DFT results

a PdAs2O6(11-20) slab (space group P-31m) (4.9 Å thick layer) was studied in PBEsol, where its ionization potential equals 7.42 eV.
a SrHOI(11-20) slab (space group P6_3mc) (6.3 Å thick layer) was studied in r2SCAN, where its ionization potential equals 6.06 eV.
Within r2SCAN+SOC, the (001) surface of TlCO2H (space group Pnna) (8.7 Å film) is found to have an ionization potential of 6.47 eV.
Within r2SCAN, an ordered Cs0.5Rb0.5HCl2(100) slab (space group I422) (3.6 Å thick layer) is found to have an ionization potential of 7.20 eV.
Within HSE06, the (010) surface of Rb2WF4Cl2 (space group C2/m) (9.2 Å film) (remark: doubtful: this k-mesh is coarse for a metal) is found to have an ionization potential of 3.48 eV.
Within MS-B86bl, a neutral S-on-Te antisite in a sheet of Bi2STeI2 (36-atom cell) (remark: doubtful) is found to have an ionization potential of 6.12 eV.
Within PBEsol+U, a (010)-oriented surface of tin titanium oxide SnTiO3 (space group P2_1/m) (7.5 Å thick layer) is found to have an ionization potential of 5.76 eV.
Within WC, a Na3H2I(010) slab (space group Immm) (9.4 Å thick layer) is found to have an ionization potential of 4.88 eV.
A 2D sheet of tantalum tungsten oxide Ta2W2O11 (space group R-3m) (1 monolayer) was studied in PBEsol, where its ionization potential equals 8.85 eV.
Within r2SCAN, the (100) surface of Ga5P4As (space group I-4m2) (7.8 Å film) is found to have an ionization potential of 5.47 eV.
Within BEEF-vdW, an Ag2HgSnS3Te(010) slab (space group Cm) (8.2 Å thick layer) is found to have an ionization potential of 6.17 eV.
A sheet of HfSn2S2Se4 was studied in r2SCAN, where its ionization potential equals 6.23 eV.
Within HSE06, a (100)-oriented surface of francium rubidium niobium telluride Fr2RbNbTe4 (space group I-42m) (13.8 Å thick layer) (remark: doubtful: the cells may differ in a second way, such as a distortion that only some of them made, so their differences needn't come from the stated change) is found to have an ionization potential of 5.22 eV.
a Cs2AgFeCl6 double perovskite(110) slab (14.3 Å thick layer) was studied in r2SCAN (remark: not the ground state), where its ionization potential equals 6.23 eV.
A neutral Bi vacancy in a sheet of CaBi2S4 (28-atom cell) was studied in HISS (remark: doubtful), where its ionization potential equals 6.81 eV.
Within r2SCAN, a (110)-oriented surface of lanthanum yttrium chromium nitride LaYCrN4 (space group P2_1/m) (7.6 Å thick layer) is found to have an ionization potential of 4.00 eV.